{"compound": "amorphous SiO2 slab bearing 4.1 OH per square nanometer of surface", "system": "band of the skeletal bend at N bonded to two C and Hf (mixed with the skeletal bend at Hf bonded to five C, two N and O; one mode per cell) at the reacting site before the step O-H* + O-Hf(C5H5)(NMe2)2* → (O)2Hf(C5H5)(NMe2)* + HNMe2 (earlier: HfCp(NMe2)3 binds at O-H and loses NMe2 as HNMe2), cell area 1.5 nm²", "method": "r2SCAN+rVV10", "remark": "such values missed their lab check in r2SCAN+rVV10; one small patch, and a learned potential made the glass; less sure, as it couples to atoms that were held", "ω_harm [1/cm]": 315, "ν̃_harm with H replaced by ²H [1/cm]": 280}